First-principles data

Q: What does r2SCAN meta-GGA give for BeSe₂Zn [Pmn2₁] (at a temperature of 300 K)?
A: The ω at 50% κ_ph accumulation (100 nm grains) is 79 cm⁻¹ and the ω at 90% κ_ph accumulation (100 nm grains) is 158 cm⁻¹.

Q: What does r2SCAN meta-GGA give for InNOZn [Pca2₁] (at a temperature of 300 K)?
A: The ω at 50% κ_ph accumulation (100 nm grains) is 95 cm⁻¹ and the ω at 90% κ_ph accumulation (100 nm grains) is 183 cm⁻¹.

Task: estimate the r2SCAN+rVV10 result for P₂S₆Th [P4₂/m] (at a temperature of 300 K).
Answer: ω at 50% κ_ph accumulation (100 nm grains) 34 cm⁻¹ and ω at 90% κ_ph accumulation (100 nm grains) 173 cm⁻¹

Q: What does r2SCAN meta-GGA give for PdSi4P4 [P1] (at 300 K)?
A: The ω at 50% κ_ph accumulation (100 nm grains) is 89 cm⁻¹ and the ω at 90% κ_ph accumulation (100 nm grains) is 174 cm⁻¹.